DFT results

* HfRuGe (space group P6̄2m, No. 189): r2SCAN DOS at the Fermi level (SOC included) 0.36 per eV per atom